Simulation summary

reaction Ir(MeCp)(cod)* + O* → Ir(cod)* + cyclo[C(CH3)CH(O)CHCHCH]* on Ir(100), cod: 1,5-cyclooctadiene by optB88-vdW//rev-vdW-DF2 (remark: this method puts whole depositions too far uphill) -> reaction energy (each species adsorbed separately) -3.25 eV
amorphous InGaZnO4 (cooled at 3 K/ps), Ga atom (bonded to 4 O; 3.50 Å from the defect) at an O vacancy (charge +2; the missing O was bonded to 1 Ga and 2 Zn; nearest metals Zn at 2.2 Å, Ga at 2.7 Å, Zn at 2.8 Å, Zn at 3.0 Å and Ga at 3.5 Å) by r2SCAN (remark: not checked against measurements; a learned potential made the glass; includes a lasting rearrangement of the glass; without the cell's charged background, about 0.2 eV higher per unit of positive charge; with the core hole its sign may differ) -> initial-state Ga 1s binding-energy shift (relative to its element's mean in the defect-free film) 0.09 eV, initial-state Ga 1s binding-energy shift (relative to the same atom without the defect) 0.12 eV
ClO⁻-mediated Ge–Ge bond oxidation of the Ge model cluster GeH(OH)2–GeH3 in water, extra explicit H2O: 3, etchant: 1 mol/L, reaction type: multistep oxidation by ωB97M-V/C-PCM//B3LYP-D4 (remark: this method missed its lab check) -> Gibbs energy of the reactant complex relative to the separated reactants (25 °C) 15.2 kJ/mol, Gibbs energy of the intermediate relative to the separated reactants (adduct, 25 °C) 23.4 kJ/mol, Gibbs energy of the second transition state relative to the separated reactants (Ge-O forms, Ge-Ge breaks and O-Cl breaks, 25 °C) 74.1 kJ/mol, Gibbs energy of the product complex relative to the separated reactants (25 °C) -356.9 kJ/mol
otherwise clean (10-10) surface of β-Si3N4 at an adsorbed HBr coverage of 6.8 nm⁻², 1.32 nm² supercell by r²SCAN+rVV10 (remark: a rebuilt layer, which a real surface needn't reach) -> mean Bader charge before the modification (surface N bonded to 1 H of the added atoms) -2.32 e, mean Bader charge after the modification (surface N bonded to 1 H of the added atoms) -2.03 e, mean length of the intact back bonds to Si before the modification (surface N bonded to 1 H of the added atoms) 1.663 Å, mean length of the intact back bonds to Si after the modification (surface N bonded to 1 H of the added atoms) 1.704 Å
MoCl4 on H-precovered Mo(321) (10.8 H/nm²), supercell area of 1.11 nm² by optB88-vdW//rev-vdW-DF2 (remark: the same calculation in rev-vdW-DF2 missed its lab check on clean surfaces; an adsorbed state may be short-lived; it may split as it lands) -> adsorption energy (negative if bound) -4.57 eV, change in adsorption energy from the clean surface (positive if weaker) 1.33 eV
amorphous HfO2 surface with OH at an areal density of 6.7 nm⁻², C atom (bonded to H and 2 C; one of 4 alike) of intact adsorbed benzotriazole, adsorption density 0.84 nm⁻² by PBEsol ΔSCF on r²SCAN+rVV10 geometries (remark: not checked against measurements; one small patch, and a learned potential made the glass) -> core-level C 1s binding-energy shift (relative to C bonded to H and 2 C in gaseous benzotriazole, a mean over 4 such atoms) -0.87 eV
amorphous In2O3, reaction In-O + CH3OH → In-OCH3 + H-O of one molecule with one In-O bond, at one 2.23 Å bond picked for a low transition state, with the attacked In bonded to 5 O, and the leaving O to 4 In at angles of 95°, 109° and 111° to the bond by rev-vdW-DF2 on r²SCAN+rVV10 geometries (remark: the same calculation in r2SCAN+rVV10 missed its lab check on reaction energies; a learned potential made the glass; other bonds change too; the search is unsure in glasses with a metal; the molecule falls apart with no barrier; includes a lasting rearrangement of the glass) -> reaction energy (from the free gas and the empty glass, negative if favourable) 2.12 eV
alpha-aluminum(III) oxide [R-3c], arsenic on the aluminum site, total magnetic moment 0 μB for q = -2 and 1 μB for q = -3 by HSE06 (remark: one charge is never the lowest (negative U); such values missed their lab check) -> relaxation energy (charge -2, from the geometry of charge -3) 2.03 eV, Huang Rhys factor (charge -2, from the geometry of charge -3) 45, effective phonon energy (charge -2, along the -2/-3 configuration coordinate) 40 meV, effective phonon energy (charge -3, along the -2/-3 configuration coordinate) 38 meV, emission width at 0 K (hole capture at charge -3) 0.73 eV
Mo monomer on Cu(111) with a quarter of the first-layer atoms replaced by Cr by r²SCAN+rVV10 (remark: not checked against measurements; functionals disagree on its spin; the added element's arrangement is assumed) -> hopping diffusion barrier in the easiest direction 0.150 eV
amorphous In-Ga-Zn oxide (In:Ga:Zn = 1:4:1), In atom (bonded to 5 O and 1 H; to 6 O without the defect; 2.30 Å from the defect) at an O vacancy holding one H (charge +1; as H on metal; the missing O was bonded to 1 In, 2 Ga and 1 Zn; nearest metals Ga at 1.8 Å, In at 2.3 Å, Ga at 2.8 Å, Zn at 2.9 Å and Zn at 3.2 Å) by r2SCAN (remark: not checked against measurements; a learned potential made the glass; without the cell's charged background, about 0.2 eV higher per unit of positive charge; with the core hole its sign may differ) -> initial-state In 1s binding-energy shift (relative to its element's mean in the defect-free film) 0.21 eV, initial-state In 1s binding-energy shift (relative to the same atom without the defect) 0.25 eV
α-cristobalite SiO2(101) with 4.9 single silanols per nm², etch step (*O)3SiF + H2O(g) → (*O)2SiF(OH) + *OH (H2O breaking the Si-O back bond; biaxially strained by +2%), 1.70 nm² cell by transition-state theory on HSE06-D3(BJ)//r²SCAN+rVV10 with a CCSD(T) cluster correction (remark: r2SCAN+rVV10 missed its lab check on barriers; a higher saddle may lie on the way) -> log10 of the rate of crossing the barrier in s⁻¹ (from the gas at 1 Torr, per free site, 25 °C) -18.1, log10 of the rate of crossing the barrier in s⁻¹ (from the gas at 1 Torr, per free site, 250 °C) -9.5, log10 of the rate of crossing the barrier in s⁻¹ (from the gas at 1 Torr, per free site, 600 °C) -4.7, log10 of the rate constant of crossing the barrier in s⁻¹ (from the adsorbed state, 25 °C) -17.7, log10 of the rate constant of crossing the barrier in s⁻¹ (from the adsorbed state, 250 °C) -4.8, log10 of the rate constant of crossing the barrier in s⁻¹ (from the adsorbed state, 600 °C) 2.1
shorted FeCAP made of (001)-oriented Pca21 Hf0.5Zr0.5O2 and Ta(110) electrodes, 8 cation planes thick, ordered alloy, bcc Ta strained to fit the film, abrupt single-domain model, polarization counted from cubic fluorite, polarized from bottom to top, with one O moved from the film's outermost layer into the electrode at the bottom interface, one per 79 Å², neutral cell, planes counted from the interface that the polarization points away from by r²SCAN+rVV10 (remark: not checked against measurements) -> mean cation Bader charge in cation plane 7 2.66 e, mean cation Bader charge in cation plane 8 2.21 e
(10-14) surface of CoCl2 with one extra CoCl2 unit, reaction Co* + 2 Cl* + 2 N2H4(g) → CoCl2(N2H4)2(g) at the added Co atom (originally bonded to 4 Cl), 1.49 nm² supercell by rev-vdW-DF2//r²SCAN+rVV10 (remark: not checked against measurements; another spin state is close in energy; its electronic state is in doubt) -> overall reaction energy per atom removed -1.08 eV
the reaction SiH2Cl2* → SiHCl2* + H* on Si-terminated NbSi2(10-12) precovered with 3.9 N(CH3)2 per nm², 1.53 nm² cell by r²SCAN+rVV10//rev-vdW-DF2 (remark: the same calculation in rev-vdW-DF2 missed its lab check on clean surfaces' barriers; an adsorbed state may be short-lived; it may split as it lands; the surface itself rearranges; the layer rearranges into a higher form than its reference, and a lower one may exist; getting through the layer probably has a higher barrier) -> activation barrier from the adsorbed reactant 0.13 eV
zinc blende ZnS, germanium on the sulfur site, μi = μi(pure element) for every species by rev-vdW-DF2 with HSE06 band edges (remark: not checked against measurements) -> formation energy with Fermi level in mid gap 4.30 eV, most stable charge with Fermi level in mid gap 0.00 e
a-InGaO (In:Ga = 1:5), O atom (bonded to 3 Ga; 3.64 Å from the defect) at an O vacancy (charge 0; the missing O was bonded to 4 Ga; nearest metals Ga at 1.5 Å, Ga at 2.0 Å, Ga at 2.3 Å, Ga at 2.4 Å and Ga at 3.3 Å) by LAK on r²SCAN geometries (remark: such values missed their lab check; a learned potential made the glass) -> quadrupole coupling C_Q of ¹⁷O 3.99 MHz
2H-tungsten(IV) selenide, niobium on the tungsten site complexed with a hydrogen interstitial, 2H, lattice fixed at experiment, q = 0, C2v by r2SCAN -> mean distance from H to 2 W neighbours (for the defect's H) 1.890 Å, net spin moment 0 μB
reaction CH3OH* → CH3O* + H* on Ru(10-15) precovered with 2.2 TMM per nm², 1.35 nm² cell, tmm: trimethylenemethane by harmonic transition-state theory on RPBE//rev-vdW-DF2 (remark: the layer rearranges into a lower form than its reference; the layer has a lower arrangement that the search missed; counts from the reactant's rearranged layer; the top may be too high, as its layer is in a higher form than the reactant's; the search may have missed a lower arrangement of the layer) -> log10 of the forward rate constant in s⁻¹ (200 °C) 11.1, log10 of the forward rate constant in s⁻¹ (300 °C) 11.4, log10 of the forward rate constant in s⁻¹ (400 °C) 11.7, log10 of the backward rate constant in s⁻¹ (300 °C, per site at unit coverages) 4.2
CO adsorbed on H-terminated Ge(111), with one H on each top Ge atom, 0.80 intact molecules per nm² by r²SCAN+rVV10 (remark: not checked against measurements) -> adsorption energy (negative if bound) -0.07 eV
ordered Mg0.75Cd0.25Te [P-43m], silver on the cadmium site, ordered alloy, under the most favorable growth conditions for the defect, Δμ_Ag = -0.08 eV and Δμ_Cd = -0.94 eV relative to the elemental phases by r²SCAN+rVV10 with HSE06 band edges + a polaron self-interaction correction (remark: not checked against measurements) -> formation energy with Fermi level at valence band top (charge 0) 0.91 eV
wurtzite ZnO [P63mc], In on Zn's site next to interstitial H, net spin 1 μB at charge +1 and 0 μB at charge 0, in a metastable form at charge +1 by DD-r²SCAN (remark: one charge is never the lowest (negative U); the pair isn't bound at some charges; such values missed their lab check) -> relaxation energy (charge +1, from the geometry of charge 0) 0.92 eV, Huang Rhys factor (charge +1, from the geometry of charge 0) 28, effective phonon energy (charge +1, along the +1/0 configuration coordinate) 28 meV, relaxation energy (charge 0, from the geometry of charge +1) 1.20 eV, Huang Rhys factor (charge 0, from the geometry of charge +1) 30, effective phonon energy (charge 0, along the +1/0 configuration coordinate) 37 meV
shorted FeCAP made of (001)-oriented Pca21 HfO2 and Mo(110) electrodes, 8 cation planes thick, bcc Mo strained to fit the film, abrupt single-domain model, polarization counted from cubic fluorite, with 1/2 O added and 1/2 H added for each outermost cation at its top interface, polarized toward the top interface by TASK on r²SCAN+rVV10 geometries (remark: not checked against measurements) -> shift of the top interface's electron barrier from the stoichiometric interface's -0.70 eV
SiC (carborundum) [F-43m], one-dimensional strain normal to (100), laterally clamped by RPBE -> true tensile stress (at 1.2% tensile strain) 4.48 GPa, true tensile stress (at 3% tensile strain) 11.1 GPa, true tensile stress (at 6% tensile strain) 21.6 GPa, true tensile stress (at 9% tensile strain) 31.6 GPa, true tensile stress (at 12% tensile strain) 41.0 GPa, true tensile stress (at 15% tensile strain) 49.7 GPa
amorphous Ga-Zn oxide (Ga:Zn = 1:2), O atom (neighbours Zn at 1.84 Å (which has 3 O), Zn at 1.98 Å (4 O), Zn at 2.00 Å (4 O), Zn at 2.02 Å (4 O); 3.3 Å from the defect) at an O vacancy (charge +2; the missing O was bonded to 4 Zn; nearest metals Zn at 2.4 Å, Zn at 2.5 Å, Zn at 2.7 Å, Zn at 2.8 Å and Zn at 3.2 Å) by LAK ΔSCF on r²SCAN geometries (remark: not checked against measurements; a learned potential made the glass; without the cell's charged background, about 0.2 eV higher per unit of positive charge) -> core-level O 1s binding-energy shift (relative to its element's mean in the defect-free film) 0.46 eV
ordered In0.5Al0.5P [P-4m2], niobium on the aluminum site by r2SCAN (remark: the spin is unsure) -> local moment on the Nb atom (charge -1, in its PAW sphere) 1.60 μB
Zn2SnO4 (P4122) doped with Ti on 6.25% of the Sn sites (7.7×10²⁰ cm⁻³), periodically doped with neutral impurities, r2SCAN cell parameters from before doping, excluding SOC by r2SCAN (remark: the same calculation in HSE06 missed its lab check) -> calculated change in the band gap on doping (between the host-like band edges) 0.083 eV
amorphous In-Ga-Zn oxide (In:Ga:Zn = 1:1:2), Ga atom (neighbours O at 1.87, 1.94, 1.95, 1.96 and 2.06 Å; nearest metal Ga at 2.77 Å), defect-free, quenched sample 8 by LAK ΔSCF on r²SCAN geometries (remark: not checked against measurements; a learned potential made the glass) -> core-level Ga 2p binding-energy shift (relative to its element's mean in the defect-free film) 0.01 eV
a-GaZnO (Ga:Zn = 1:1), Zn atom (bonded to 4 O; to 5 O without the defect; 2.87 Å from the defect) at interstitial H (charge +1; as a hydroxyl; nearest metals Ga at 2.4 Å, Zn at 2.6 Å, Ga at 2.7 Å, Zn at 2.9 Å and Ga at 3.1 Å) by r2SCAN (remark: such values missed their lab check; a learned potential made the glass; the sign means little, as η is near 1) -> quadrupole coupling C_Q of ⁶⁷Zn -22.8 MHz, field-gradient asymmetry η 0.97
GaN (gallium mononitride), nitrogen-on-gallium antisite defect, charge +3, Cs symmetry, local vibrational mode: the highest of 6, mainly a stretch of N-N by r2SCAN -> isotope shift of the harmonic wavenumber (¹⁵N in place of ¹⁴N at the defect's N) -22.9 cm-1, isotope shift of the harmonic wavenumber (¹⁵N in place of ¹⁴N at an N 1.31 Å from the defect's N) -12.4 cm-1
gas-phase dissociative electron attachment e⁻ + CoF(iPr-amd) → CoF⁻ + iPr-amd, iPr-amd: N,N'-diisopropylacetamidinato by r²SCAN-D4//ωB97X-D3(BJ) (remark: not checked against measurements) -> thermochemical threshold energy at 0 K 2.47 eV
β-Ga2O3 [C2/m], interstitial C, charge +1, spin 1/2, about C1 symmetry, nucleus: O with 1 C at 1.40 Å and 2 Ga at 1.93 to 2.10 Å, 1.4 Å from the atom with the most spin by r²SCAN on HSE06 geometries (remark: this charge is never the stable one; in a test radical the isotropic part was over 25% off the all-electron value) -> isotropic ¹⁷O hyperfine coupling a -25.5 MHz, axial ¹⁷O hyperfine coupling b (A∥ = a + 2b) -13.6 MHz
gas-phase ligand-exchange reaction ReCl5 + BH3 → ReHCl4 + BH2Cl by PW6B95-D3(BJ)//ωB97X-D3(BJ) (ωB97X-V for some structures) (remark: not checked against measurements; strong spin-orbit coupling is left out) -> transition-state enthalpy at 298 K (relative to the separated reactants, triplet path, step 2 of 2) -39.5 kJ/mol